DFT results

CaPb3S4 [Pm-3m] was studied in rev-vdW-DF2, where its excess enthalpy over a mechanical mixture of Fm3̄m CaS and Fm3̄m PbS equals 23.75 meV/atom.